DFT results

1. uncovered (111) face of iridium, surface Ir atom (bonded to 9 Ir, and to Si of the adsorbate; 0.1 Å above the adsorbate-free surface's top heavy atom; one of 2 alike) beside intact adsorbed SiF2, surface coverage 0.98 nm⁻²: PBEsol ΔSCF on r2SCAN+rVV10 geometries (remark: its lab check passed, but had no case like this) Ir 4f7/2 BE (vs. E_F, one-point calibration to experiment) 60.39 eV, Ir 4f7/2 CLS relative to the substrate component -0.42 eV